DFT results

beta-carborundum, complex of an Al-for-Si substitution and an Al-for-Si substitution, 3C polytype, charge -1, spin 1/2, about C2v symmetry, nucleus: C with 4 Si at 1.87 to 1.89 Å, 3.0 Å from the atom with the most spin, mean of 4 alike; r2SCAN on HSE06 geometries (remark: in a test radical the isotropic part was over 25% off the all-electron value); ¹³C isotropic hyperfine parameter a_iso: 3.99 MHz; ¹³C anisotropic hyperfine parameter b (A∥ = a + 2b): 2.80 MHz
C (Fd-3m), Tc on C's site, charge 0, spin 1/2, about D2d symmetry, nucleus: C with 4 C at 1.54 to 1.56 Å, 2.96 Å from the atom with the most spin, mean of 8 alike; r2SCAN on HSE06 geometries (remark: in a test radical the isotropic part was over 25% off the all-electron value); ¹³C isotropic hyperfine parameter a_iso: -1.55 MHz; ¹³C anisotropic hyperfine parameter b (A∥ = a + 2b): 0.66 MHz
m-zirconium(IV) oxide, complex of an Al-for-Zr substitution and a C-for-O substitution, charge +2, spin 1/2, on the O site with 3 Zr at a mean 2.09 Å, about C1 symmetry, nucleus: C with 2 O at 1.34 to 1.38 Å, 1 Al at 1.94 Å and 1 Zr at 2.63 Å, part of the defect and with the most spin; DD-PBE0 on HSE06 geometries; ¹³C isotropic hyperfine parameter a_iso: 50.9 MHz; ¹³C anisotropic hyperfine parameter b (A∥ = a + 2b): 52.2 MHz; spin density integrated over the atom's Voronoi cell: 0.514 electrons
2H-aluminium nitride, complex of a Be-for-Al substitution and a C-for-N substitution, charge +1, spin 1/2, about Cs symmetry, nucleus: C with 1 N at 1.53 Å, 1 Be at 1.85 Å and 3 Al at 1.94 to 2.23 Å, part of the defect and with the most spin; DD-PBE0 on HSE06 geometries (remark: this charge is never the stable one); ¹³C isotropic hyperfine parameter a_iso: 38.3 MHz; ¹³C anisotropic hyperfine parameter b (A∥ = a + 2b): 52.5 MHz; spin density integrated over the atom's Voronoi cell: 0.561 electrons